Calculated properties

With rev-vdW-DF2, we obtain for Ti2ZrS6 (space group P-3m1, No. 164) a volume of 20.1 Å³/atom.

With PBEsol, we obtain for AuCsSe (space group Cmcm, No. 63) (remark: without LO-TO splitting) a highest zone-center phonon of 234 cm-1.

Calculations on Sn6In2CoAu (space group C2, No. 5) with PBE (remark: doubtful) yield a density of states within about 0.2 eV of the Fermi level of 0.500 states/eV per atom.

With PET-OMat-S (machine-learned potential), we obtain for LiNiSe2S2 (space group P2/m, No. 10) a bulk modulus of 52 GPa.